Calculated properties

[r2SCAN on r2SCAN+rVV10 geometries] (1̄11)-oriented monoclinic ZrO₂ with a hydroxylated surface holding 2.3 terminal OH, 2.3 bridged OH and 2.3 H₂O per square nanometre, surface Zr atom (bonded to 6 O; 2.1 Å below the surface's top heavy atom; one of 3 alike): net Bader charge of the zirconium atom in the ground state = 2.65 e, final-state partial charge on Zr from Bader analysis, including the charge of the core hole = 2.70 e
[r2SCAN meta-GGA] ordered Hf₀.₅Zr₀.₅O₂ (Pc), N substituting for O paired with F substituting for O, polar orthorhombic phase, alternating Hf and Zr (001) layers, charge state +2, one O site coordinated by 2 Hf (2.04–2.13 Å) and 1 Zr (2.17 Å), the other by 2 Zr (2.04–2.16 Å) and 1 Hf (2.13 Å): QTAIM charge of a single Zr atom 1.8 Å away from the defect centre = 2.60 e, QTAIM charge of a single O atom 1.8 Å away from the defect centre = -0.92 e, QTAIM charge of a single Zr atom 2.5 Å away from the defect centre = 2.64 e, QTAIM charge of a single O atom 2.5 Å away from the defect centre = -1.34 e, QTAIM charge of a single O atom 2.6 Å away from the defect centre = -1.32 e, QTAIM charge of a single O atom 2.7 Å away from the defect centre = -1.34 e